Simulation summary

compound & space group & system & theory & remark & result \\
\hline
NiPtIr2Si4 & Pm & ε_[100] = +2.4%, uniaxial & PET-OMat-S (machine-learned potential) & - & cell volume per atom 14.3 Å^3/atom \\
Tl2BiAsSnS6 & P3 & - & DFT (LDA) & - & heat of formation -0.38 eV/atom \\
GaAl3As4 & Cc & - & PET-OMAD-S (machine-learned potential) & - & cell volume per atom 22.9 Å^3/atom \\
Zr2GeO6 & P-3m1 & - & DFT-PBE & without LO-TO splitting & highest Γ-point phonon frequency 578 cm⁻¹ \\
IrSi2 & Fm-3m & ε_[001] = -1.2%, uniaxial & DFT-r2SCAN & - & calculated bandgap energy 0.00 eV \\
NiO & P4_2/mnm & - & DFT-PBE & - & net magnetization 0.92 μB/atom \\
W5Ti2 & Fmmm & ε_[100] = -1%, uniaxial & DFT-PBEsol & - & maximum first-shell bond length around tungsten 2.735 Å; average lateral strain 0.292 % \\
TaTiC2 & R-3m & constrained to the VTaC2 lattice & DFT-PBE & - & calculated bandgap energy 0.00 eV \\
Bi2Se & I41/amd & +0.5% uniaxial strain along [001] & PET-MAD-S 1.6 (machine-learned potential) & - & cell volume per atom 32.2 Å^3/atom \\
Sn2NiAg5 & Pmm2 & +2.4% strain along the [001] axis, no transverse cell relaxation & PW91 & - & density of states within about 0.2 eV of the Fermi energy 0.334 states/eV per atom \\
ZrHfO4 & P-4m2 & +3.6% uniaxial strain along [110] & DFT-PBE & - & E_strained − E_unstrained 17.68 meV atom⁻¹; uniaxial stress (+ tensile, − compressive) 14.06 GPa \\
Ga2AlPAs2 & P3m1 & +1.5% biaxial strain in the (11-20) plane, other dimensions held & DFT-PBEsol & - & electron effective mass 0.06 m_e \\
kesterite-type ZnCu2GeSe4 & - & under biaxial strain of -1.5% in the (001) plane & PET-OMat-S+D3(BJ) (machine-learned potential) & - & E_strained − E_unstrained 2.256 meV atom⁻¹; mean in-plane stress (negative in compression) -1.128 GPa \\
GeZrS3O & Amm2 & - & DFT (LDA) & doubtful: it includes the strain energy of another functional's geometry & heat of formation -1.20 eV/atom \\
GeTiO4 & P-3m1 & +1.5% uniaxial strain along [11-20] & DFT-PBEsol & - & average lateral strain -0.590 % \\
PbCdSSe & Pmm2 & - & PET-MAD-S 1.6 (machine-learned potential) & - & lowest Γ-point phonon frequency excluding acoustic modes (imaginary reported as negative) 27.54 cm⁻¹ \\
ScBN2 & P-3m1 & constrained to the AlBN2 lattice & rev-vdW-DF2 & doubtful & density of states within about 0.2 eV of the Fermi energy 0.504 states/eV per atom \\
Al3InEu2 & R-3m & - & DFT (LDA) & - & maximum spin magnetic moment on a single atom 6.699 μB \\
Zr3Si3N8 & P-6 & - & PET-OMAD-S (machine-learned potential) & - & Hill shear modulus 29.12 GPa; aggregate Young's modulus Y (VRH) 80.63 GPa; C11 139.6 GPa; C12 118.8 GPa; C13 60.77 GPa; C33 306.6 GPa \\
WC & P6_3mc & - & WC & - & density of states within about 0.2 eV of the Fermi energy 0.239 states/eV per atom; average vF 3.468 10⁵ m/s \\
MoTiN2 & P6_3/mmc & - & DFT-PBEsol & - & heat of formation -1.17 eV/atom \\
AlB3N4 & P-43m & ε_[111] = +3%, uniaxial & PBEsol+D3(BJ) & - & E_strained − E_unstrained 11.95 meV atom⁻¹; uniaxial stress (+ tensile, − compressive) 18.89 GPa \\
MgCaF4 & Cmmm & ε_[100] = +3.6%, uniaxial & DFT-PBE & without LO-TO splitting & highest Γ-point phonon frequency 445 cm⁻¹ \\
SnTiCa2O6 & Pmm2 & at 4 GPa & DFT-PBEsol & - & cell volume per atom 12.2 Å^3/atom \\